DD-RSH-CAM run on O4 Si1 Zr1 (space group No. 141), substitutional palladium impurity at the silicon site (Pd_Si) finished: lowest stable charge state = -4 e
DFT (PBEsol) run on a-SiO2 (4.1 OH/nm²), band of the antisymmetric C-H stretch of CH3 bonded to N (the lower in wavenumber of 2 such; 2 modes per cell) at the reacting site before the step O-H* + (O)2Hf(C5H5)(NMe2)* → (O)3Hf(C5H5)* + HNMe2 (earlier: HfCp(NMe2)3 binds at O-H and loses NMe2 as HNMe2, then the grafted group loses NMe2 as HNMe2 to another O-H), lateral cell size 1.5 nm² (remark: such values missed their lab check in r2SCAN+rVV10; one small patch, and a learned potential made the glass) finished: ω_harm (intensity-weighted mean) = 2936 cm-1
DFT (r2SCAN) run on W on Ga's site with added H near the interface of amorphous Al2O3 on β-Ga2O3(-201), β-Ga2O3, d = 7.0 Å from interface 1 (remark: one site in one model; the passivant doesn't stay bonded at the defect; not checked against measurements) finished: passivation reaction energy (negative if exothermic) exchanging atoms with H2 molecules (Fermi level at mid-gap of β-Ga2O3) = 0.18 eV
r2SCAN on HSE06 geometries run on Mg1 O1, substitutional osmium impurity at the magnesium site (Os_Mg), charge -1, spin 1/2, about D4h symmetry, nucleus: Mg with 6 O at 1.90 to 2.13 Å, 4.33 Å from the atom with the most spin, mean of 2 alike (remark: the isotropic part lacks core polarization) finished: isotropic part of the ²⁵Mg hyperfine tensor = -10.7 MHz, ²⁵Mg axial hyperfine parameter b (A∥ = a + 2b) = -0.55 MHz
DD-PBE0 on r2SCAN geometries run on molybdenum interstitial in amorphous CaMgSi2O6, charge state q = 0, arithmetic mean over cells (remark: not checked against measurements; a learned potential made the glass) finished: diffusion barrier for 10 Å of travel starting at the global-minimum site = 4.09 eV
r2SCAN+rVV10 run on reconstructed hydroxylated tetragonal SrTiO3(001), SrO-terminated, with OH bridging two Sr and lattice OH, after replacing 1.7 OH per nm² by F, reaction OH(surface) + HF(g) → F(surface) + H2O(g), lateral cell area of 1.21 nm² (remark: not checked against measurements) finished: ΔEr averaged over coverage from 0 to this value = -0.80 eV, ΔEr averaged over the coverage interval starting at 0.8 nm⁻² and ending at this coverage = -0.79 eV
DFT (r2SCAN) run on non-crystalline Ga-Zn oxide of metal composition Ga:Zn = 1:1, Ga atom (bonded to 5 O; to 4 O without the defect; 3.59 Å from the defect) at an O vacancy holding one H (charge -1; as H on metal; the missing O was bonded to 1 Ga and 2 Zn; nearest metals Ga at 1.7 Å, Zn at 2.0 Å, Zn at 2.3 Å, Zn at 2.8 Å and Ga at 3.6 Å) (remark: such values missed their lab check; a learned potential made the glass; it may ionize in a larger cell; metals trap two of the electrons) finished: ⁷¹Ga NMR quadrupolar coupling parameter C_Q = 28.2 MHz, asymmetry parameter η of the electric field gradient tensor = 0.56
DFT (r2SCAN) run on non-crystalline In-Ga oxide of metal composition In:Ga = 3:1, In atom (bonded to 5 O; 3.29 Å from the defect) at an O vacancy (charge +2; the missing O was bonded to 4 In; nearest metals In at 2.2 Å, In at 2.4 Å, In at 2.7 Å, In at 2.7 Å and In at 3.3 Å) (remark: such values missed their lab check, which had only other elements; a learned potential made the glass; includes a lasting rearrangement of the glass) finished: C_Q(¹¹⁵In) = 147 MHz, asymmetry parameter η of the electric field gradient tensor = 0.78
LC-ωPBE-D3(BJ)/SMD//B3LYP-D4 run on Si–H bond of SiH(GeH3)2–H, a SiGe cluster model, cleaved by OH⁻ with N(CH3)4⁺ in water, 1 M pre-complexed etchant, +3 explicit H2O, associative route (remark: this method missed its lab check; rough, as its top isn't a saddle) finished: Gibbs energy of activation at 25 °C taken as the largest increase from the reactants or any preceding minimum = 69.0 kJ mol⁻¹, decadic logarithm of the Eyring–Polanyi rate per bond in s⁻¹ at 25 °C with the pre-formed etchant complex at 1 mol dm⁻³ = 0.7
hybrid DFT (HSE06) run on single As vacancy near where HfO2 meets the Ga-terminated (001) face of GaAs, site 1.8 Å inside GaAs from interface 1, where the upper (001) face of GaAs, terminated by cations, meets HfO2, with 4 Ga nearest neighbours (remark: one site in one model; shallow levels aren't counted; the defect moves or rebonds away from this site) finished: preferred charge state in the p-type limit (Fermi level at the GaAs VBM) = 3 e, thermodynamically stable charge state at EF = E_CBM in GaAs = -3 e
optB86b-vdW on r2SCAN geometries run on N1 Zr1 (space group No. 225), substitutional palladium impurity at the zirconium site (Pd_Zr) (remark: not checked against measurements) finished: Pd impurity formation energy, referenced to bulk Pd and bulk Zr = 4.61 eV
PBEsol on HSE06 geometries run on A-type La2O3, substitutional nickel impurity at the lanthanum site (Ni_La), 0 charge state, S = 3/2, near-C3v symmetry finished: net unpaired spin on all lanthanum atoms combined = 0.05 electrons, net unpaired spin on all nickel atoms combined = 1.83 electrons, net unpaired spin on all oxygen atoms combined = 1.12 electrons
harmonic transition-state theory on r2SCAN+rVV10//rev-vdW-DF2 run on HCOOH* → HCO* + OH* on CH2CHCH2-precovered Mo(110) (2.7 CH2CHCH2/nm²), simulation cell of 1.12 nm² in the surface plane (remark: the same calculation in rev-vdW-DF2 missed its lab check on clean surfaces' barriers) finished: log10 of the forward rate coefficient in s⁻¹ at 200 °C = 10.5, log10 of the forward rate coefficient in s⁻¹ at 300 °C = 11.0, log10 of the forward rate coefficient in s⁻¹ at 400 °C = 11.4
ωB97X-D3(BJ) run on ligand-exchange intermediate for RhCl3(g) + BBr3(g) → RhBrCl2(g) + BBr2Cl(g), singlet state, after bond formation but before bond cleavage finished: d(Rh–Br) of the additional bond between the reactants = 2.58 Å, MBO(Rh–Br) for the additional bond between reactants 1 and 2 = 0.50, Hirshfeld partial charge summed over the first reactant's atoms = -0.11 e
optB86b-vdW on r2SCAN geometries run on N1 Ta2 (space group No. 162), substitutional iron impurity at the nitrogen site (Fe_N), lowest-energy inequivalent site (remark: not checked against measurements) finished: solution energy of Fe relative to bulk Fe and N2 = 6.10 eV
optB88-vdW//rev-vdW-DF2 run on surface reaction NH3_ads → NH2_ads + H_ads on RuAl(110), Al/Ru termination (remark: not checked against measurements) finished: ΔEr (each adsorbed species calculated separately) = -0.17 eV
DFT (r2SCAN) run on Cd1 Te1, cadmium-site vacancy next to a substitutional fluorine impurity at the tellurium site (V_Cd–F_Te), charge -1, Cs symmetry, atom: the defect's F, with 2 Cd as neighbours finished: Cd–F–Cd bond angle = 144 °
r2SCAN-D4//ωB97X-D3(BJ) run on gas-phase dissociation CoCp(NCMe) → Co(NCMe) + Cp, NCMe: acetonitrile (remark: not checked against measurements; a ground state's spin is unsure) finished: dissociation energy at 0 K = 3.99 eV
DFT (r2SCAN) run on amorphous mixed oxide of indium, gallium and zinc in the atomic proportions 1:1:2, Zn atom (neighbours O at 1.94, 1.97 and 2.06 Å; H at 1.85 Å; nearest metal In at 2.97 Å; 1.85 Å from the defect) at an O vacancy holding one H (charge -1; as H on metal; the missing O was bonded to 2 In and 2 Zn; nearest metals Zn at 1.7 Å, Zn at 2.0 Å, In at 2.1 Å, In at 2.1 Å and In at 3.1 Å) (remark: such values missed their lab check; a learned potential made the glass; it may ionize in a larger cell; metals trap two of the electrons, and in HSE06 such forms are almost never as stable as charge +1) finished: C_Q(⁶⁷Zn) = -26.6 MHz, asymmetry parameter η of the electric field gradient tensor = 0.67
HISS run on O dangling bond (backed by three Hf) with added H near the interface of amorphous HfO2 on monolayer WS2, in the amorphous HfO2, 1.5 Å away from interface 2 (remark: one site in one model; a lower structure may be missing; not checked against measurements) finished: ΔE_pass vs. H2 molecules, Fermi level at the monolayer WS2 midgap (exothermic < 0) = -1.70 eV
DFT (r2SCAN) run on amorphous In-Ga-Zn oxide (In:Ga:Zn = 1:4:1), O atom (bonded to 1 In and 2 Ga; 2.72 Å from the defect) at an O vacancy holding two H (charge 0; as two H on metals; the missing O was bonded to 3 Ga and 1 Zn; nearest metals Ga at 1.7 Å, Ga at 2.0 Å, Ga at 2.4 Å, Zn at 2.7 Å and Ga at 3.5 Å) (remark: such values missed their lab check; a learned potential made the glass) finished: ¹⁷O quadrupolar coupling constant C_Q = 5.62 MHz, asymmetry parameter η of the electric field gradient tensor = 0.10
ωB97X-D3(BJ) run on gaseous NbF5(NMe3)⁻, doublet, anion of: pentafluoro(trimethylamine)niobium finished: shortest distance from the central niobium atom to a ligand fluorine atom = 1.922 Å, longest Nb(center)–F(ligand) distance = 2.002 Å, distance between the niobium and nitrogen atoms = 2.421 Å, smallest F–Nb–F valence angle = 89 °, largest ∠F–Nb–F = 175 °, smallest F–Nb–N bond angle = 78 °
r2SCAN ΔSCF on r2SCAN+rVV10 geometries run on hydroxylated monoclinic ZrO2(-111), with 4.5 bridging OH per nm², C atom (in C9H17N2O3Zr; bonded to 3 H and N; one of 3 alike) of the adsorbed product of the step O-Zr(C5H5)(NMe2)2* + O3 → O-Zr(C5H5)(NMe2)(NMeCH2-OOOH)* (earlier: ZrCp(NMe2)3 binds at O-H and loses NMe2 as HNMe2), coverage 0.75 per nm² (remark: its lab check passed, but had no case like this; the product may have lower forms) finished: C 1s binding energy (referenced to the vacuum level of the adsorbate-free surface, calibrated to one measured line) = 289.94 eV
rev-vdW-DF2 run on clean Ru(0001), band of the antisymmetric deformation of CH3 bonded to N (mixed with the umbrella of CH3 bonded to N; the higher in wavenumber of 2 such; 2 modes per cell) at the reacting site after the step SiMe3* → SiMe2* + Me* (earlier: SiMe3(NMe2) dissociates at its bond to NMe2), lateral cell size 1.0 nm² (remark: not checked against measurements; the product may have lower forms) finished: IR intensity per cell with the field normal to the surface = 3.7 km/mol